First-principles data

Task: estimate the DFT-PBEsol result for cubic Ca1 Cu4 In1 in F-43m ([001] axis strained uniaxially by +1.5%).
Answer: lowest optical phonon at the zone centre (negative if imaginary) 102.7 cm⁻¹

Q: What does EAM (force field) give for Zr2Fe2Al in Immm?
A: The lowest optical phonon at the zone centre (negative if imaginary) is 65.72 cm⁻¹.

Q: What does DFT-PBEsol give for tetragonal As1 Hf1 P1 in P4/nmm?
A: The lowest optical phonon at the zone centre (negative if imaginary) is 61.56 cm⁻¹, the resistivity from phonons at 300 K (in the basal plane) is 25.35 μΩ cm, the resistivity from phonons at 300 K (along c) is 118.5 μΩ cm, the electron-phonon coupling constant λ is 0.631 and the electrons' mean free path at 300 K is 4.473 nm.

Q: What does CHGNet 0.3.0+D3(BJ) (machine-learned potential) give for SC16 gallium(III) arsenide in Pa-3 (under biaxial strain of +1.5% in the (111) plane)?
A: The lowest optical phonon at the zone centre (negative if imaginary) is 42.73 cm⁻¹.

Q: What does DFT (r2SCAN) give for tetragonal Mg1 Rh4 Zn3 Zr4 in I4mm?
A: The lowest optical phonon at the zone centre (negative if imaginary) is 61.02 cm⁻¹.

Q: What does DFT (r2SCAN) give for tetragonal Cd1 Hg1 Se4 Zn2 in I-4?
A: The lowest optical phonon at the zone centre (negative if imaginary) is 38.02 cm⁻¹.

Task: estimate the DFT (r2SCAN) result for orthorhombic Nb1 Pt2 Rh2 Ti1 Zn2 in C222.
Answer: lowest optical phonon at the zone centre (negative if imaginary) 88.92 cm⁻¹

Task: estimate the SevenNet-0 (machine-learned potential) result for Ag2Pd3Zn in P4/mmm.
Answer: lowest optical phonon at the zone centre (negative if imaginary) 65.20 cm⁻¹